Computed values

Formula; Space group; Method; Remark; Computed band gap [eV]
praseodymium actinium rhodium oxide (PrAc2RhO7); Cmcm; DFT-HSE06; 4f levels left out; 1.12